Simulation summary

Within SevenNet-0 (machine-learned potential), Ga2AlInO6 (space group R3) is found to have a mean atomic volume of 10 Å^3/atom.
Within r2SCAN, a neutral K monovacancy in KPZn (space group P6$_3$/mmc, No. 194) (in-plane strain: -1% biaxial, plane: (0001), cell size: 24 atoms, μ$_i$ = μ$_i$(pure element)) (remark: doubtful: it includes the strain energy of another functional's geometry) is found to have a formation energy of 2.1 eV.
Ba2Mg3Zr2Co2 (space group P2/m) was studied in PBE, where its a equals 8.155 Å, its lattice parameter b equals 3.745 Å, its unit cell dimension c equals 8.287 Å, its crystallographic density D$_x$ equals 4.683 g/cc, its average distance from each atom to its closest neighbor equals 2.834 Å and its angle between the a and c axes of the conventional cell equals 114.8 deg.
AsGaNiPd (010) (space group Pmn2$_1$, No. 31) (5.6 Å thick layer) was studied in r²SCAN+rVV10, where its calculated band gap equals 0.0 eV.
Within TPSS, substitutional Sn on the Sc site in B1 NSc (site fraction 1/16) is found to have a DOS within ~0.4 eV of E$_F$ of 0.073 states/eV per atom.
Cu2SnBi (space group P-6m2) was studied in PET-OMat-S (machine-learned potential), where its enthalpy of formation equals 0.1 eV/atom.
The (110) surface plane of tiemannite (HgSe) (6.5 Å thick layer) was studied in HSE06, where its electron affinity (EA) equals 4.4 eV.
Within HSE06@PBE, MgO$_2$Sn (010) (space group P2$_1$/m, No. 11) (7.0 Å thick layer) is found to have an electron affinity (EA) of 2.6 eV.